First-principles data

orthorhombic Ge2ZrHfO6 (Amm2) by MACE-MPA-0 (machine-learned potential) → lowest optical phonon at the zone centre (negative if imaginary) -233.2 cm⁻¹
SrSc2HfO6 (Imm2) by GGA-PBEsol → longest distance from Sc to its first shell of neighbours 2.286 Å
Cs4I3Br (Im-3m), at 3 GPa by PW91 → volume 40.5 Å³/atom
orthorhombic ZrHfSi2 (Pmmm) by PW91 (remark: doubtful: it includes the strain energy of another functional's geometry) → formation energy -0.49 eV/atom